Computed values

| Formula | Space group | Functional | Remark | Formation energy [eV per atom] |
|---|---|---|---|---|
| Al2SSe2 | Cc | RPA@r²SCAN | - | -1.2 |
| ZnCuHf | Immm | BLYP | doubtful: it includes the strain energy of another functional's geometry | -0.1 |
| NbInTlCsTe4 | I222 | LAK | doubtful: it includes the strain energy of another functional's geometry | -0.6 |
| Ni2AgRu3 | P3m1 | PET-OMat-S (machine-learned potential) | - | 0.2 |
| W2SiP | P4mm | SOGGA11 | - | -0.2 |
| Au2PtCuLa2Ge4 | C222 | DFT-r2SCAN | - | -0.7 |
| Zn4Hg3Te7 | I-4m2 | PET-OMAD-S (machine-learned potential) | - | -0.3 |
| AuRbF6 | R-3 | DFT-r2SCAN | - | -1.7 |
| SnAg2MgS4 | P-42m | SevenNet-l3i5 (machine-learned potential) | - | -0.5 |
| KBrF2 | R-3m | AM05 | - | -1.8 |
| InPtPd2 | P4/mmm | optB88-vdW | - | -0.4 |
| ZnMg2Pd9 | P-3m1 | PET-MAD-S 1.6 (machine-learned potential) | - | -0.4 |